First-principles data

## the gas-phase dissociative electron attachment e⁻ + Cu(OAc) → Cu⁻ + OAc
PBE0-D3(BJ)//ωB97X-D3(BJ) results
remark: not checked against measurements
minimum energy thermochemically required for the reaction at 0 K: 2.08 eV

## the gas-phase ion-pair formation e⁻ + In(MeCp)Me → In(MeCp)⁺ + CH3⁻ + e⁻
PBE0-D3(BJ)//ωB97X-D3(BJ) results
remark: not checked against measurements; a structure keeps a stray imaginary mode
minimum energy thermochemically required for the reaction at 0 K: 7.74 eV

## gas-phase dissociative electron attachment e⁻ + Sb(vinyl)3 → Sb(vinyl)2 + C2H3⁻
ωB97M-V//ωB97X-D3(BJ) results
remark: not checked against measurements
minimum energy thermochemically required for the reaction at 0 K: 2.00 eV

## CF<sub>3</sub>O⁻ formation from gaseous CF<sub>3</sub>OH by electron-induced ion-pair dissociation with loss of H⁺, parent molecule: trifluoromethanol
CCSD(T)//ωB97X-D3(BJ) results
remark: not checked against measurements
minimum energy thermochemically required for the reaction at 0 K: 14.19 eV